The band of the symmetric N-C stretch of CH3 bonded to N (3 modes per cell) at the reacting site after the step Zr-O-H* + Hf(NMe2)4 → Zr-O-Hf(NMe2)3* + HNMe2 (earlier: ZrCl4 binds at O-H and loses Cl as HCl, then H2O replaces the grafted group's Cl with OH, releasing HCl (three times)) on α-cristobalite SiO2(101) surface with 4.9 single silanol groups per nm² (cell covering 1.6 square nanometres) was studied in r2SCAN+rVV10 (remark: not checked against measurements; the product may have lower forms), where its surface-normal component of the infrared intensity per cell equals 130 km/mol.